Computed values

Calculations on interstitial H next to interstitial H in zinc-blende CdTe in F-43m (charge 0, D2d symmetry) with r2SCAN yield a bond length r(H–H) in the defect center (64-site supercell, one k point) of 0.747 angstrom and a total spin moment m_spin of 0 μ_B.